Calculated properties

Calculations on tetragonal MoCu$_4$ [No. 87] (on the lattice of MoNi4) with LDA yield an electronic density of states near the Fermi level (within about 0.2 eV) of 0.906 states/eV per atom.

With r2SCAN, we obtain for tetragonal In$_2$GeTe [No. 122] (-1.6% biaxial strain in the (001) plane) (remark: without LO-TO splitting) a highest Γ-point phonon frequency of 249 cm^-1.

Calculations on hexagonal LaHBrI [No. 186] with r²SCAN+D3(BJ) yield an E$_{form}$ of -1.8 eV/atom.

With r²SCAN+D3(BJ), we obtain for BaZnF4 [Cmcm] (remark: doubtful: it includes the strain energy of another functional's geometry) an E$_{form}$ of -3.4 eV/atom.

With r²SCANh, we obtain for tetragonal Ge$_2$HfO$_4$ [No. 135] a computed E$_g$ (direct) of 2.845 eV.

With HSE06, we obtain for trigonal carborundum [No. 156] (-1.5% uniaxial strain along [11-20]) a unit-cell edge length a of 3.069 Å, a lattice parameter c of 12.58 Å, a density ρ of 3.273 g/cm^3, a ⟨d$_{NN}$⟩ of 1.870 Å, a shortest C nearest-neighbour distance of 1.869 Å and a distance from carbon to the furthest atom in its first coordination sphere of 1.889 Å. As measured, unstrained SiC (moissanite (hexagonal), P63mc) has a density of 3.2 g/cm³.

Calculations on cubic RbTcF$_6$ [No. 225] with SevenNet-0 (machine-learned potential) yield a K$_0$ of 12 GPa.

Calculations on ReB2-type ruthenium diboride [No. 194] with PBEsol (remark: without LO-TO splitting) yield a highest Γ-point phonon frequency of 696 cm^-1.

Calculations on rhombohedral Zr$_2$PdAl$_3$ [No. 166] (-1.5% uniaxial strain along [1-100]) with PET-OMat-S (machine-learned potential) (remark: without LO-TO splitting) yield a highest Γ-point phonon frequency of 453 cm^-1.

Calculations on tetragonal tricopper germanide [No. 139] with r2SCAN yield a unit-cell edge length a of 3.683 Å, a lattice parameter c of 7.295 Å, a density ρ of 8.838 g/cm^3 and a ⟨d$_{NN}$⟩ of 2.592 Å.

Calculations on orthorhombic ZnPt$_2$In [No. 63] with LDA yield a volume of 15 A^3/atom.

Calculations on monoclinic ordered Ge$_{0.25}$Si$_{0.75}$ [No. 9] (+3% uniaxial strain along [100]) with PET-OMat-S (machine-learned potential) yield an energy difference ΔE with respect to the unstrained lattice of 6.643 meV/atom and a uniaxial normal stress (compression negative) of 3.424 GPa.

With PBEsol, we obtain for trigonal Mg$_2$Pd [No. 164] an E$_{form}$ of -0.5 eV/atom.

With PBEsol, we obtain for rhombohedral Zn$_3$InAlSe$_6$ [No. 146] an electron band mass of 0.13 m₀.

Calculations on tetragonal SrIn$_4$ [No. 139] with r2SCAN yield a volume of 29 A^3/atom.

Calculations on tetragonal LaRu$_2$Si$_2$N [No. 139] (+3% uniaxial strain along [110]) with optB88-vdW yield a volume of 17 A^3/atom.